Computed values

At the vdW-DF2 level, the Mg3ZnAl3(10-10) surface (P6_3/m) (13.7 Å film) shows a DOS within ~0.2 eV of EF of 0.383 states/eV per atom.
At the r²SCAN level, the (100) surface of Zr3CoGe2 (Pnma) (16.0 Å film) shows a DOS within ~0.2 eV of EF of 0.677 states/eV per atom.
At the PBEsol level, ScTiCo2 (Fm-3m) shows a DOS within ~0.2 eV of EF of 0.703 states/eV per atom, a Fermi-surface average of vF of 3.383 10⁵ m/s, a spin polarization ratio near the Fermi energy of 23.57 %, a G_VRH of 63.29 GPa, a Young's modulus (Voigt–Reuss–Hill average) of 166.3 GPa and an elastic constant C11 of 247.1 GPa.
According to r²SCAN+rVV10, the MoRh3Zn2(110) surface (P4/mmm) (8.0 Å film) has a DOS within ~0.2 eV of EF of 0.565 states/eV per atom.
According to mBEEF, the (100) surface of Sr2Ca2Mg (I4/mmm) (8.3 Å film) has a DOS within ~0.2 eV of EF of 1.253 states/eV per atom.
According to PBEsol, the YMn2GeSi(100) surface (I4mm) (7.7 Å film) has a DOS within ~0.2 eV of EF of 0.667 states/eV per atom, a spin polarization ratio near the Fermi energy of -16.45 % and a maximum local spin moment of 2.723 μ_B.
According to r²SCAN, the Pd3Ag2Sn(001) surface (P2/m) (20.8 Å film) has a DOS within ~0.2 eV of EF of 0.320 states/eV per atom.
At the MGGAC level, a slab cut parallel to the (110) plane of RuCuZn2 (about 8 Å thick) shows a DOS within ~0.2 eV of EF of 0.467 states/eV per atom.
According to LDA, ZrCu2Ga (P6_3/mmc) has a DOS within ~0.2 eV of EF of 0.454 states/eV per atom.
At the r²SCAN level, a (100) film of BaAg3In (about 8 Å thick, with Au for the outermost Ag) shows a DOS within ~0.2 eV of EF of 0.462 states/eV per atom.
At the PBEsol level, the MgLa2(110) surface (P4/mmm) (10.6 Å film) shows a DOS within ~0.2 eV of EF of 1.397 states/eV per atom.
According to HSE06, the SrAuAg(11-20) surface (P-6m2) (4.7 Å film) has a DOS within ~0.2 eV of EF of 0.388 states/eV per atom.
According to LDA, a (010) film of TiNb3Ga2 (about 13 Å thick (on the ordered crystal's own axes), with Al for the outermost Ga) has a DOS within ~0.2 eV of EF of 1.001 states/eV per atom.
At the HSE06 level, the La6GeTe3S2(010) surface (C2/m) (6.4 Å film) shows a DOS within ~0.2 eV of EF of 0.353 states/eV per atom.
According to PBEsol, the Ti2Sn(001) surface (Cmcm) (6.6 Å film) has a DOS within ~0.2 eV of EF of 1.784 states/eV per atom.
According to r²SCAN+D3(BJ)+SOC, the (001) surface of Mg6Ga5Al (Immm) (19.2 Å film) (remark: doubtful) has a DOS within ~0.2 eV of EF of 0.360 states/eV per atom.
According to r²SCAN, the KRuPb2O6(010) surface (P2_1/c) (9.4 Å film) has a DOS within ~0.2 eV of EF of 0.098 states/eV per atom and a maximum local spin moment of 1.400 μ_B.
At the LDA level, the (110) surface of SrCaAg2 (P4/mmm) (10.6 Å film) shows a DOS within ~0.2 eV of EF of 0.661 states/eV per atom.
At the HISS level, MgSc3Au2 (P4/mmm) shows a DOS within ~0.2 eV of EF of 0.513 states/eV per atom.
According to r²SCAN, MnFeNi2 (R3m) has a DOS within ~0.2 eV of EF of 0.680 states/eV per atom, a Fermi-surface average of vF of 3.595 10⁵ m/s, a spin polarization ratio near the Fermi energy of -53.24 % and a maximum local spin moment of 3.499 μ_B.
According to PBEsol, the ZrIrPtZn(100) surface (I-4m2) (6.1 Å film) has a DOS within ~0.2 eV of EF of 0.887 states/eV per atom.
According to HSEsol, the CoAu2Zn5(100) surface (I4/mmm) (9.8 Å film) has a DOS within ~0.2 eV of EF of 0.247 states/eV per atom.
According to PBEsol, LaY4Se5 (R-3m) has a DOS within ~0.2 eV of EF of 0.513 states/eV per atom, a G_VRH of 35.64 GPa, a Young's modulus (Voigt–Reuss–Hill average) of 93.76 GPa, an elastic constant C11 of 131.5 GPa, an elastic constant C12 of 47.13 GPa and an elastic constant C13 of 74.73 GPa.
According to r²SCAN+rVV10, the (100) surface of SrZn2Sn2 (P21/m) (4.7 Å film) has a DOS within ~0.2 eV of EF of 0.418 states/eV per atom.